Simulation summary

Calculations on Cu2ZnSnTe3Se (space group Cm) with r²SCAN+rVV10 yield a G-modulus of 24 GPa and an elastic modulus of 64 GPa. Calculations on LiMg2AgAs2 (lithium magnesium silver arsenide) (space group I-42d) with r²SCAN+rVV10 yield a G-modulus of 35 GPa and an elastic modulus of 88 GPa. Calculations on In2Ti10N9 (space group R-3m) with r2SCAN yield a G-modulus of 131 GPa and an elastic modulus of 328 GPa. Calculations on chalcopyrite MgSnSb2 with r²SCAN+rVV10 yield a G-modulus of 18 GPa and an elastic modulus of 47 GPa.